Simulation summary

r2SCAN run on OsAl (space group Pm-3m), Pd migration by the vacancy mechanism, on Al's site, paired with a vacancy of Al (remark: in the lowest pair an atom of Os has filled the Al vacancy and left its own site empty) finished: Bader charge of Pd (in the lowest state) = -0.28 e, magnetic moment of Pd (in the lowest state) = 0 μB, relaxation volume (in the lowest state) = 0.0 Å³, shortest Pd-Os distance (in the lowest state) = 2.59 Å, shortest Pd-Al distance (in the lowest state) = 2.82 Å
r2SCAN on r2SCAN+rVV10 geometries run on uncovered (111) face of palladium, surface Pd atom (bonded to H and 9 Pd, and to As of the adsorbate; 0.1 Å above the adsorbate-free surface's top heavy atom) beside reacted AsH3 (split into As (on Pd) and 3 × H (on Pd)), coverage 0.95 per nm² (remark: other products may be lower) finished: Bader charge of Pd (ground state) = -0.04 e, Bader charge of Pd (with the core hole, counting its charge) = 0.15 e
r2SCAN run on Ni2Si (dinickel silicide) (space group Pnma, orthorhombic), vacancy-mediated palladium diffusion, on Ni's site, paired with a vacancy of Ni, axes b < a < c finished: Bader charge of Pd (at the transition state) = -0.91 e, magnetic moment of Pd (at the transition state) = 0 μB, relaxation volume (at the transition state) = 4.6 Å³, shortest Pd-Si distance (at the transition state) = 2.31 Å, shortest Pd-Ni distance (at the transition state) = 2.61 Å